Relaxed structures from a DFT study of Cu on Zr's site at the prismatic ⟨a⟩ edge dislocation in Zr (P63/mmc)

They can include metastable forms and reference structures, such as a clean host or a free molecule. Learned potentials proposed many of the starting structures, and made any amorphous part.

The defect in the dipole's cell (CuZr647), relaxed in PBEsol with the first 416 atoms held:
648
Lattice="42.8226 0 0 1.4974 33.2304 0 0 0 10.2462" pbc="T T T"
Zr 25.672 1.623 0.001
Zr 28.947 1.563 0.002
Zr 22.397 1.718 0.001
Zr 19.105 1.843 0.001
Zr 42.098 1.768 0.001
Zr 2.595 1.905 0.001
Zr 5.899 1.98 0.001
Zr 9.207 1.999 0
Zr 12.515 1.992 0
Zr 15.815 1.95 0.001
Zr 27.325 4.314 0.002
Zr 30.59 4.271 0.002
Zr 33.858 4.281 0.002
Zr 37.131 4.336 0.002
Zr 24.057 4.397 0.002
Zr 40.414 4.427 0.001
Zr 20.778 4.509 0.001
Zr 0.894 4.551 0.001
Zr 17.471 4.646 0.001
Zr 4.231 4.682 0.001
Zr 7.544 4.727 0
Zr 10.853 4.735 0
Zr 14.162 4.714 0.001
Zr 28.981 7.032 0.002
Zr 32.212 7.011 0.002
Zr 35.45 7.041 0.002
Zr 25.745 7.098 0.002
Zr 38.702 7.116 0.001
Zr 22.488 7.199 0.002
Zr 41.988 7.227 0.001
Zr 19.185 7.325 0.002
Zr 2.51 7.369 0
Zr 5.886 7.537 -0.001
Zr 15.815 7.493 0.002
Zr 9.193 7.571 0
Zr 12.492 7.559 0
Zr 27.467 9.833 0.002
Zr 30.615 9.784 0.002
Zr 33.768 9.786 0.002
Zr 36.917 9.84 0.002
Zr 24.33 9.92 0.002
Zr 40.05 9.937 0.001
Zr 21.213 10.041 0.002
Zr 43.151 10.082 0
Zr 18.153 10.219 0.001
Zr 3.355 10.304 0
Zr 6.324 10.525 0
Zr 15.158 10.459 0
Zr 9.267 10.57 -0.001
Zr 12.204 10.558 0.001
Zr 29.077 12.608 0.002
Zr 25.98 12.685 0.002
Zr 22.896 12.801 0.002
Zr 19.847 12.976 0.001
Zr 4.687 13.236 0
Zr 16.818 13.181 0.001
Zr 7.727 13.33 0
Zr 10.751 13.344 0
Zr 13.777 13.309 0.001
Zr 24.507 15.57 0.001
Zr 21.46 15.733 0.001
Zr 18.414 15.911 0.001
Zr 15.351 16.044 0
Zr 6.154 16.076 0
Zr 9.221 16.135 0
Zr 12.281 16.124 0
Zr 23.054 18.491 0.001
Zr 19.999 18.65 0.001
Zr 16.923 18.771 0
Zr 7.654 18.88 0
Zr 10.747 18.906 0
Zr 13.839 18.861 0
Zr 21.606 21.376 0
Zr 18.519 21.497 0
Zr 12.302 21.647 0
Zr 15.416 21.59 0
Zr 9.18 21.653 0
Zr 23.232 24.093 0
Zr 20.145 24.205 0
Zr 17.028 24.303 0
Zr 7.579 24.374 0
Zr 10.735 24.395 0
Zr 13.888 24.37 0
Zr 22.065 26.892 0
Zr 18.805 26.991 0
Zr 5.873 27.066 0.001
Zr 9.109 27.109 0
Zr 12.341 27.111 0
Zr 15.57 27.069 0
Zr 23.828 29.511 0.001
Zr 20.538 29.638 0
Zr 17.263 29.738 0
Zr 7.441 29.791 0
Zr 10.717 29.817 0
Zr 13.992 29.8 0
Zr 25.501 32.178 0.001
Zr 22.217 32.285 0.001
Zr 2.478 32.367 0.001
Zr 18.929 32.405 0.001
Zr 5.774 32.464 0.001
Zr 9.064 32.509 0
Zr 12.359 32.514 0
Zr 15.648 32.483 0.001
Zr 27.29 0.741 2.563
Zr 24.01 0.812 2.562
Zr 20.722 0.927 2.562
Zr 0.959 1.019 2.562
Zr 17.437 1.04 2.562
Zr 4.252 1.104 2.562
Zr 7.548 1.144 2.562
Zr 10.858 1.146 2.562
Zr 14.158 1.115 2.562
Zr 28.945 3.427 2.563
Zr 32.221 3.416 2.563
Zr 35.497 3.45 2.563
Zr 25.674 3.481 2.563
Zr 38.778 3.525 2.563
Zr 22.4 3.577 2.563
Zr 42.074 3.641 2.563
Zr 19.111 3.702 2.562
Zr 2.565 3.772 2.562
Zr 5.868 3.815 2.562
Zr 9.192 3.811 2.562
Zr 12.52 3.81 2.562
Zr 15.829 3.793 2.562
Zr 30.59 6.118 2.563
Zr 33.822 6.127 2.563
Zr 24.126 6.227 2.563
Zr 27.36 6.154 2.563
Zr 37.06 6.177 2.563
Zr 20.871 6.325 2.563
Zr 40.314 6.259 2.563
Zr 0.78 6.364 2.562
Zr 4.149 6.444 2.561
Zr 7.514 6.436 2.561
Zr 10.855 6.436 2.562
Zr 14.204 6.439 2.563
Zr 17.565 6.43 2.563
Zr 32.183 8.837 2.564
Zr 25.886 8.916 2.563
Zr 29.029 8.854 2.564
Zr 35.339 8.866 2.564
Zr 38.481 8.937 2.563
Zr 22.765 9.011 2.563
Zr 41.598 9.038 2.562
Zr 19.672 9.122 2.563
Zr 1.852 9.156 2.561
Zr 7.788 9.242 2.561
Zr 10.742 9.245 2.56
Zr 13.693 9.245 2.559
Zr 4.849 9.253 2.56
Zr 16.643 9.253 2.563
Zr 27.494 11.63 2.563
Zr 30.61 11.58 2.564
Zr 24.39 11.719 2.563
Zr 21.299 11.835 2.563
Zr 43.042 11.869 2.562
Zr 3.256 12.031 2.561
Zr 18.245 11.991 2.562
Zr 6.252 12.135 2.561
Zr 9.245 12.12 2.561
Zr 12.247 12.128 2.562
Zr 15.234 12.129 2.562
Zr 25.983 14.445 2.563
Zr 22.905 14.56 2.562
Zr 19.847 14.716 2.562
Zr 4.686 14.91 2.562
Zr 16.806 14.877 2.562
Zr 7.721 14.977 2.562
Zr 10.741 14.984 2.562
Zr 13.764 14.97 2.562
Zr 24.488 17.296 2.563
Zr 21.44 17.472 2.562
Zr 18.396 17.64 2.562
Zr 6.146 17.778 2.561
Zr 9.209 17.829 2.561
Zr 12.265 17.821 2.561
Zr 15.333 17.754 2.562
Zr 23.052 20.226 2.562
Zr 20.008 20.408 2.561
Zr 16.929 20.532 2.562
Zr 7.631 20.631 2.562
Zr 13.832 20.615 2.561
Zr 10.731 20.654 2.562
Zr 21.695 23.168 2.561
Zr 18.584 23.295 2.561
Zr 12.303 23.443 2.561
Zr 15.45 23.387 2.561
Zr 9.15 23.45 2.561
Zr 23.76 25.888 2.561
Zr 20.449 26.014 2.561
Zr 17.187 26.119 2.561
Zr 7.483 26.199 2.562
Zr 10.718 26.221 2.562
Zr 13.95 26.192 2.561
Zr 22.161 28.705 2.562
Zr 18.88 28.819 2.561
Zr 5.808 28.908 2.562
Zr 15.611 28.906 2.561
Zr 9.079 28.956 2.562
Zr 12.346 28.957 2.561
Zr 23.836 31.37 2.562
Zr 20.542 31.496 2.562
Zr 4.143 31.59 2.562
Zr 17.265 31.596 2.562
Zr 7.425 31.656 2.562
Zr 10.708 31.683 2.562
Zr 13.991 31.662 2.562
Zr 25.672 1.623 5.125
Zr 28.947 1.563 5.125
Zr 22.397 1.718 5.124
Zr 19.105 1.843 5.124
Zr 42.098 1.768 5.124
Zr 2.595 1.905 5.124
Zr 5.899 1.98 5.124
Zr 9.207 1.999 5.123
Zr 12.515 1.992 5.123
Zr 15.815 1.95 5.124
Zr 27.325 4.314 5.125
Zr 30.59 4.271 5.125
Zr 33.857 4.28 5.125
Zr 37.131 4.336 5.125
Zr 24.057 4.397 5.125
Zr 40.414 4.427 5.124
Zr 20.778 4.509 5.124
Zr 0.894 4.551 5.124
Zr 17.471 4.646 5.124
Zr 4.231 4.682 5.124
Zr 7.544 4.728 5.123
Zr 10.853 4.735 5.123
Zr 14.162 4.714 5.124
Zr 28.981 7.032 5.125
Zr 32.212 7.011 5.125
Zr 35.45 7.041 5.125
Zr 25.745 7.098 5.125
Zr 38.702 7.116 5.125
Zr 22.489 7.199 5.125
Zr 41.988 7.227 5.124
Zr 19.185 7.325 5.125
Zr 2.51 7.369 5.123
Zr 5.886 7.537 5.122
Zr 15.815 7.493 5.125
Zr 9.193 7.571 5.123
Zr 12.492 7.559 5.123
Zr 27.467 9.833 5.125
Zr 30.615 9.784 5.125
Zr 33.768 9.786 5.125
Zr 36.917 9.84 5.125
Zr 24.33 9.92 5.125
Zr 40.05 9.937 5.124
Zr 21.213 10.041 5.125
Zr 43.151 10.082 5.123
Zr 18.153 10.219 5.124
Zr 3.355 10.304 5.123
Zr 6.324 10.525 5.123
Zr 15.158 10.459 5.123
Zr 9.267 10.57 5.123
Zr 12.204 10.558 5.124
Zr 29.077 12.608 5.125
Zr 25.98 12.685 5.125
Zr 22.896 12.801 5.125
Zr 19.847 12.975 5.125
Zr 4.687 13.236 5.123
Zr 16.818 13.181 5.124
Zr 7.727 13.33 5.123
Zr 10.75 13.344 5.123
Zr 13.776 13.309 5.124
Zr 24.507 15.57 5.124
Zr 21.46 15.733 5.124
Zr 18.414 15.911 5.124
Zr 15.351 16.044 5.124
Zr 6.154 16.076 5.123
Zr 9.221 16.135 5.123
Zr 12.281 16.124 5.123
Zr 23.054 18.491 5.124
Zr 19.999 18.65 5.124
Zr 16.923 18.771 5.124
Zr 7.654 18.88 5.123
Zr 10.747 18.906 5.123
Zr 13.839 18.861 5.123
Zr 21.606 21.376 5.123
Zr 18.519 21.497 5.123
Zr 12.302 21.647 5.123
Zr 15.416 21.59 5.123
Zr 9.18 21.653 5.123
Zr 23.232 24.093 5.123
Zr 20.145 24.205 5.123
Zr 17.028 24.303 5.123
Zr 7.579 24.374 5.123
Zr 10.735 24.395 5.123
Zr 13.888 24.37 5.123
Zr 22.065 26.892 5.123
Zr 18.805 26.991 5.123
Zr 5.873 27.066 5.124
Zr 9.109 27.109 5.123
Zr 12.341 27.111 5.123
Zr 15.57 27.069 5.123
Zr 23.828 29.511 5.124
Zr 20.538 29.638 5.123
Zr 17.263 29.738 5.123
Zr 7.441 29.791 5.123
Zr 10.717 29.817 5.123
Zr 13.992 29.8 5.123
Zr 25.501 32.178 5.124
Zr 22.217 32.285 5.124
Zr 2.478 32.367 5.124
Zr 18.929 32.405 5.124
Zr 5.774 32.464 5.124
Zr 9.064 32.509 5.124
Zr 12.359 32.514 5.123
Zr 15.648 32.483 5.124
Zr 27.29 0.741 7.686
Zr 24.01 0.812 7.685
Zr 20.722 0.927 7.685
Zr 0.959 1.019 7.685
Zr 17.437 1.04 7.685
Zr 4.252 1.104 7.685
Zr 7.547 1.144 7.685
Zr 10.857 1.146 7.685
Zr 14.158 1.115 7.685
Zr 28.945 3.427 7.686
Zr 32.221 3.416 7.686
Zr 35.497 3.45 7.686
Zr 25.674 3.481 7.686
Zr 38.778 3.526 7.686
Zr 22.4 3.577 7.686
Zr 42.074 3.641 7.686
Zr 19.111 3.702 7.685
Zr 2.565 3.772 7.686
Zr 5.868 3.815 7.685
Zr 9.192 3.811 7.685
Zr 12.52 3.81 7.685
Zr 15.829 3.793 7.685
Zr 30.59 6.118 7.686
Zr 33.822 6.127 7.686
Zr 24.126 6.227 7.686
Zr 27.36 6.154 7.686
Zr 37.06 6.177 7.686
Zr 20.871 6.325 7.686
Zr 40.314 6.259 7.686
Zr 0.78 6.364 7.685
Zr 4.149 6.444 7.684
Zr 7.513 6.436 7.684
Zr 10.855 6.436 7.685
Zr 14.203 6.439 7.686
Zr 17.565 6.43 7.686
Zr 32.183 8.837 7.687
Zr 25.886 8.916 7.686
Zr 29.029 8.854 7.687
Zr 35.339 8.866 7.687
Zr 38.481 8.937 7.686
Zr 22.765 9.011 7.686
Zr 41.598 9.038 7.685
Zr 19.672 9.122 7.686
Zr 1.852 9.156 7.684
Zr 7.788 9.242 7.684
Zr 10.742 9.245 7.683
Zr 13.693 9.245 7.682
Zr 4.849 9.253 7.683
Zr 16.643 9.253 7.686
Zr 27.495 11.63 7.686
Zr 30.61 11.58 7.687
Zr 24.39 11.719 7.686
Zr 21.299 11.835 7.686
Zr 43.042 11.869 7.685
Zr 3.256 12.031 7.684
Zr 18.245 11.991 7.685
Zr 6.252 12.135 7.684
Zr 9.245 12.12 7.684
Zr 12.247 12.129 7.685
Zr 15.234 12.129 7.685
Zr 25.983 14.445 7.686
Zr 22.905 14.56 7.686
Zr 19.847 14.716 7.685
Zr 4.686 14.91 7.685
Zr 16.806 14.877 7.685
Zr 7.721 14.977 7.685
Zr 10.741 14.984 7.685
Zr 13.764 14.969 7.685
Zr 24.488 17.296 7.686
Zr 21.44 17.472 7.685
Zr 18.396 17.64 7.685
Zr 6.146 17.778 7.684
Zr 9.209 17.829 7.684
Zr 12.265 17.821 7.684
Zr 15.333 17.754 7.685
Zr 23.052 20.226 7.685
Zr 20.008 20.408 7.684
Zr 16.929 20.532 7.684
Zr 7.631 20.631 7.685
Zr 13.832 20.615 7.684
Zr 10.731 20.654 7.685
Zr 21.695 23.168 7.684
Zr 18.584 23.295 7.684
Zr 12.303 23.443 7.684
Zr 15.45 23.387 7.684
Zr 9.15 23.45 7.684
Zr 23.76 25.888 7.684
Zr 20.449 26.014 7.684
Zr 17.187 26.119 7.684
Zr 7.483 26.199 7.685
Zr 10.719 26.221 7.684
Zr 13.95 26.192 7.684
Zr 22.161 28.705 7.685
Zr 18.88 28.819 7.685
Zr 5.808 28.908 7.685
Zr 15.611 28.906 7.684
Zr 9.079 28.956 7.684
Zr 12.346 28.957 7.685
Zr 23.836 31.37 7.685
Zr 20.542 31.496 7.685
Zr 4.143 31.59 7.685
Zr 17.265 31.596 7.685
Zr 7.425 31.656 7.685
Zr 10.708 31.683 7.685
Zr 13.991 31.662 7.685
Zr 32.228 1.549 0.002
Zr 35.513 1.583 0
Zr 38.796 1.657 0.001
Zr 32.178 12.586 0.001
Zr 35.276 12.608 0.001
Zr 38.372 12.693 0.001
Zr 41.444 12.832 0.001
Zr 1.661 13.031 0
Zr 30.642 15.415 0.004
Zr 27.572 15.468 0.003
Zr 36.757 15.462 0.001
Zr 42.864 15.761 0.004
Zr 3.087 15.951 0.003
Zr 32.177 18.246 0.007
Zr 26.098 18.341 0.001
Zr 29.145 18.259 0.001
Zr 35.212 18.281 0
Zr 38.203 18.342 0.006
Zr 41.263 18.487 0.014
Zr 33.692 21.091 -0.001
Zr 24.658 21.219 0.001
Zr 2.955 21.515 0.001
Zr 6.064 21.606 0.001
Zr 26.287 23.967 0.003
Zr 29.27 23.971 0.021
Zr 32.248 23.982 0.039
Zr 35.17 23.992 0.007
Zr 41.048 24.052 0.036
Zr 1.307 24.212 0.011
Zr 4.432 24.311 0.001
Zr 25.358 26.788 0.001
Zr 28.694 26.779 0.001
Zr 35.368 26.78 0.009
Zr 38.698 26.786 0.024
Zr 2.602 26.986 0.007
Zr 27.099 29.43 0
Zr 30.397 29.414 0.002
Zr 33.726 29.412 0.01
Zr 40.35 29.453 0.005
Zr 43.667 29.591 0.003
Zr 4.153 29.719 0.002
Zr 28.775 32.11 0.002
Zr 32.074 32.079 0.003
Zr 35.38 32.093 0
Zr 38.681 32.137 0.001
Zr 41.972 32.22 0.002
Zr 36.678 21.329 0.269
Zr 30.584 0.714 2.563
Zr 33.88 0.727 2.563
Zr 37.167 0.776 2.563
Zr 40.461 0.874 2.563
Zr 33.73 11.583 2.563
Zr 36.85 11.639 2.563
Zr 39.957 11.736 2.563
Zr 32.168 14.337 2.564
Zr 29.075 14.369 2.563
Zr 35.253 14.354 2.564
Zr 38.345 14.447 2.563
Zr 41.416 14.581 2.563
Zr 1.65 14.744 2.562
Zr 30.638 17.127 2.563
Zr 33.702 17.103 2.563
Zr 27.564 17.189 2.563
Zr 36.756 17.159 2.563
Zr 39.821 17.296 2.563
Zr 42.877 17.486 2.562
Zr 3.09 17.671 2.562
Zr 29.158 19.937 2.562
Zr 32.189 19.914 2.563
Zr 35.171 19.912 2.564
Zr 26.104 20.046 2.562
Zr 38.264 19.999 2.564
Zr 41.257 20.238 2.563
Zr 1.457 20.428 2.563
Zr 4.535 20.559 2.562
Zr 30.833 22.685 2.562
Zr 33.92 22.67 2.564
Zr 27.81 22.777 2.562
Zr 39.38 22.85 2.564
Cu 36.651 22.888 2.564
Zr 24.774 22.986 2.562
Zr 42.537 23.142 2.564
Zr 2.845 23.317 2.563
Zr 5.993 23.407 2.562
Zr 36.916 25.572 2.564
Zr 27.096 25.732 2.561
Zr 30.395 25.683 2.562
Zr 33.659 25.688 2.563
Zr 40.354 25.831 2.563
Zr 43.724 26.016 2.563
Zr 4.218 26.13 2.563
Zr 28.761 28.515 2.562
Zr 32.066 28.505 2.563
Zr 35.404 28.493 2.564
Zr 38.658 28.539 2.563
Zr 25.466 28.574 2.562
Zr 42.015 28.671 2.563
Zr 2.517 28.821 2.562
Zr 30.42 31.238 2.563
Zr 33.739 31.233 2.563
Zr 27.123 31.273 2.562
Zr 37.037 31.253 2.563
Zr 40.332 31.322 2.563
Zr 43.658 31.472 2.562
Zr 36.678 21.327 4.857
Zr 32.227 1.549 5.124
Zr 35.513 1.583 5.126
Zr 38.797 1.657 5.125
Zr 32.178 12.586 5.126
Zr 35.276 12.608 5.125
Zr 38.372 12.693 5.125
Zr 41.444 12.832 5.125
Zr 1.662 13.03 5.123
Zr 30.643 15.415 5.123
Zr 33.706 15.421 5.132
Zr 27.572 15.468 5.124
Zr 36.757 15.462 5.126
Zr 39.813 15.592 5.129
Zr 42.864 15.76 5.121
Zr 3.087 15.951 5.121
Zr 32.177 18.245 5.119
Zr 26.098 18.341 5.125
Zr 29.146 18.259 5.125
Zr 35.212 18.28 5.127
Zr 38.204 18.34 5.122
Zr 41.263 18.486 5.111
Zr 1.49 18.671 5.126
Zr 4.567 18.8 5.125
Zr 27.68 21.099 5.126
Zr 30.682 21.092 5.132
Zr 33.694 21.091 5.13
Zr 24.658 21.219 5.124
Zr 39.655 21.17 5.14
Zr 42.697 21.374 5.144
Zr 2.955 21.515 5.124
Zr 6.064 21.606 5.123
Zr 26.287 23.967 5.121
Zr 29.271 23.971 5.105
Zr 32.249 23.981 5.082
Zr 35.17 23.994 5.121
Zr 41.048 24.052 5.092
Zr 1.307 24.211 5.116
Zr 4.433 24.311 5.124
Zr 25.359 26.788 5.123
Zr 28.694 26.779 5.123
Zr 32.027 26.789 5.128
Zr 35.368 26.781 5.12
Zr 38.698 26.787 5.103
Zr 42.106 26.854 5.129
Zr 2.602 26.986 5.118
Zr 27.099 29.43 5.125
Zr 30.397 29.414 5.124
Zr 33.725 29.412 5.117
Zr 37.05 29.434 5.134
Zr 40.35 29.453 5.12
Zr 43.668 29.592 5.123
Zr 4.153 29.719 5.123
Zr 28.775 32.11 5.124
Zr 32.074 32.079 5.124
Zr 35.38 32.093 5.126
Zr 38.681 32.137 5.125
Zr 41.972 32.22 5.124
Zr 38.139 24.018 5.238
Zr 30.582 0.713 7.686
Zr 33.874 0.726 7.686
Zr 37.171 0.776 7.686
Zr 40.464 0.875 7.686
Zr 33.73 11.584 7.686
Zr 36.85 11.638 7.686
Zr 39.958 11.736 7.686
Zr 32.163 14.341 7.687
Zr 29.074 14.37 7.686
Zr 35.252 14.358 7.687
Zr 38.349 14.447 7.686
Zr 41.421 14.582 7.686
Zr 1.652 14.743 7.685
Zr 30.641 17.119 7.686
Zr 33.701 17.136 7.687
Zr 27.564 17.185 7.686
Zr 36.761 17.179 7.687
Zr 39.822 17.32 7.686
Zr 42.868 17.472 7.685
Zr 3.089 17.659 7.685
Zr 29.151 19.931 7.686
Zr 32.202 19.903 7.686
Zr 26.099 20.046 7.685
Zr 35.262 19.956 7.687
Zr 38.178 19.995 7.686
Zr 41.253 20.181 7.686
Zr 1.478 20.417 7.686
Zr 4.54 20.561 7.685
Zr 30.757 22.687 7.686
Zr 33.685 22.673 7.688
Zr 36.645 22.7 7.684
Zr 27.796 22.783 7.685
Zr 39.63 22.871 7.686
Zr 24.772 22.987 7.685
Zr 42.597 23.197 7.687
Zr 2.861 23.318 7.686
Zr 6 23.407 7.685
Zr 27.097 25.734 7.684
Zr 30.415 25.671 7.686
Zr 33.698 25.652 7.686
Zr 36.988 25.723 7.687
Zr 40.347 25.817 7.686
Zr 43.773 26.027 7.686
Zr 4.227 26.136 7.686
Zr 28.769 28.503 7.686
Zr 32.071 28.495 7.686
Zr 35.365 28.502 7.687
Zr 38.702 28.547 7.686
Zr 25.467 28.571 7.685
Zr 42.029 28.679 7.686
Zr 2.522 28.82 7.686
Zr 30.418 31.234 7.686
Zr 33.728 31.226 7.686
Zr 27.126 31.271 7.686
Zr 37.037 31.263 7.686
Zr 40.342 31.326 7.686
Zr 43.663 31.474 7.686
Zr 38.139 24.017 10.139
Zr 33.706 15.421 10.242
Zr 39.813 15.593 10.243
Zr 1.491 18.67 10.245
Zr 4.567 18.8 10.244
Zr 27.68 21.099 10.244
Zr 30.682 21.092 10.24
Zr 39.656 21.171 10.234
Zr 42.698 21.373 10.228
Zr 32.027 26.79 10.244
Zr 42.106 26.854 10.244
Zr 37.049 29.433 10.239
